DFT results

ordered Hf0.5Zr0.5O2 (Pc), Al–C complex (Al_Hf–C_O), polar orthorhombic phase, alternating Hf and Zr (001) planes, +3 charge state, 3-fold coordinated O site, C1 symmetry
functional: RPBE at r2SCAN's lattice
mean C–O distance (defect C to 2 O neighbours): 1.305 Å
mean Al–O distance (defect Al to 3 O neighbours): 1.841 Å

monoclinic ZrO2, C–Sr complex (C_O–Sr_Zr), charge state +2, 3-fold coordinated O site, C1 symmetry
functional: PBEsol at r2SCAN's lattice
remark: the structure may be metastable in r2SCAN
mean C–O distance (defect C to 2 O neighbours): 1.315 Å